According to r²SCAN, monoclinic Mg2GeO4 (space group C2/m, #12) has a κ_L along a at room temperature (BTE, r2SCAN) of 11.10 W/mK, a phonon thermal conductivity along b at room temperature from r²SCAN Boltzmann transport calculations of 12.15 W/mK, a κ_ph ∥ c (300 K, BTE, r2SCAN) of 13.04 W/mK, a mean free path above which phonons carry half of the heat at room temperature (Boltzmann transport, r²SCAN) of 59.8 nm, an isotope-pure κ_ph at room temperature, averaged over directions (BTE, r2SCAN) of 12.74 W/mK and a four-phonon contribution to the total scattering rate of heat-carrying phonons at room temperature (BTE, r2SCAN) of 5.5 %.